Within RPBE, Zr occupying an Al site at the coincidence-site-lattice Σ9 (221)[1-10] symmetric tilt boundary in CsCl-type NiAl (Γ = 1/0.74 atoms/nm²) (remark: not checked against measurements) is found to have an energy change on moving the solute from a substitutional site in bulk NiAl to the most stable segregation site of -0.97 eV. Within r2SCAN meta-GGA, Cl substituting for Ni at the coincidence interface of NiAl(110) with bcc Ta(110) (substituting on the most compressed Ni site, one solute atom per 0.70 nm², matched at 2:3 surface cells, rotated by 0°, Ta strained by 0.1% and 0.1%) (remark: not checked against measurements; an idealized interface, with no sites tried inside the Ta) is found to have an energy of the segregated solute minus that of the solute on a substitutional site in bulk NiAl of 0.18 eV. the Mn_Al substitutional defect at the coincidence interface between NiAl(110) and O-terminated SiO2(0001) (α-quartz) (solute in place of Al, 3.3 Å away from the interface plane, areal density one solute per 1.74 nm², 15:8 cell matching, rotation angle 30°, SiO2 in-plane strains of 2.9% and 0.8%) was studied in r2SCAN meta-GGA (remark: not checked against measurements; an idealized interface, with no sites tried inside the SiO2; the partner has distorted), where its energy of the segregated solute minus that of the solute on a substitutional site in bulk NiAl equals -0.06 eV.